compound; symmetry; system; functional; remark; density of states within about 0.4 eV of the Fermi level [states/eV per atom]
Hf3W2Ti3Si8; Pm; In substituting for Si (site 8 of 8), 1 in 16; r2SCAN; doubtful: the cells may differ in a second way, such as a distortion that only some of them made, so their differences needn't come from the stated change; 0.445
AlNb3C2N2; P3m1; -; LAK; -; 0.444
Mo3Zr3N4; R32; substitutional vanadium on the zirconium site, 1 in 12; r2SCAN; -; 0.511
Ta3Nb5C4; P3m1; -; PBEsol; -; 0.420